[WC] Cs4TeSeS4 (No. 8) (remark: doubtful: it includes the strain energy of another functional's geometry): formation energy = -0.85 eV per atom
[vdW-DF] Pb6HgTe7 (I4/mmm) (remark: doubtful: it includes the strain energy of another functional's geometry): formation energy = -0.40 eV per atom
[HSE06 hybrid DFT] Ir4PdAuZn6 (No. 139): formation energy = -0.34 eV per atom
[mBEEF] Sr2RuAgN (No. 123): formation energy = -0.40 eV per atom
[optB88-vdW] Mg4HgZnTe6 (No. 156) (remark: doubtful: it includes the strain energy of another functional's geometry): formation energy = -0.70 eV per atom
[HSE06 hybrid DFT] RuAg4 (No. 166): formation energy = 0.23 eV per atom
[r2SCAN meta-GGA] LuBiO4 (No. 15): formation energy = -2.18 eV per atom
[rVV10] As2S2Se (No. 166): formation energy = -0.14 eV per atom
[rev-vdW-DF2] LaAg3Ga (No. 8) (remark: doubtful: it includes the strain energy of another functional's geometry): formation energy = -0.27 eV per atom
[PET-MAD-S 1.6 (machine-learned potential)] ZnIn3PSe4 (No. 1): formation energy = -0.67 eV per atom
[PET-OMat-S (machine-learned potential)] Rb2TlI3 (No. 71): formation energy = -1.34 eV per atom
[DFT (PBEsol)] Zr2TiFe3 (No. 166): formation energy = -0.30 eV per atom
[WC] Al5N2As3 (No. 8) (remark: doubtful: it includes the strain energy of another functional's geometry): formation energy = -0.72 eV per atom
[HSE06 hybrid DFT] BaCuSnGe2 (No. 107): formation energy = -0.35 eV per atom
[HSE06 hybrid DFT] PbGe5SiC (No. 25): formation energy = 0.41 eV per atom
[r2SCAN meta-GGA] Ru2CuAl (No. 47): formation energy = -0.09 eV per atom